Task: estimate the ωB97M-V//ωB97X-D3(BJ) result for gaseous RhCp(NMe3) (name: (cyclopentadienyl)(trimethylamine)rhodium) (remark: not checked against measurements; a ground state's spin is unsure; the ion is at best metastable).
Answer: VDE (anion) 0.45 eV

Task: estimate the scalar-relativistic r²SCAN result for a neutral Rb atom interacting with a neutral Ta atom in vacuum (μ < 0 if Ta is δ−, lowest-energy electronic solution found).
Answer: dipole at 0.35 Å internuclear separation -1.77 D, dipole at 0.4 Å internuclear separation 0.05 D, dipole at 0.45 Å internuclear separation 2.77 D, dipole at 0.5 Å internuclear separation -2.47 D, dipole at 0.6 Å internuclear separation -3.22 D and dipole at 0.7 Å internuclear separation -2.80 D